Computed values

| compound | space group | case | theory | remark | result |
|---|---|---|---|---|---|
| thortveitite-type Sc<sub>2</sub>Ge<sub>2</sub>O<sub>7</sub> | - | Se<sub>i</sub> defect | r²SCAN | with the framework broken | binding energy for single-Se insertion -3.71 eV |
| hexagonal SrAl<sub>2</sub>O<sub>4</sub> | P6<sub>3</sub>, No. 173 | Se<sub>i</sub> defect | r²SCAN | - | binding energy for single-Se insertion -2.46 eV; ΔV<sub>rel</sub>(Se_i) 9.6 Å3; change in total magnetic moment of the cell on adding one Se atom 0.00 μB |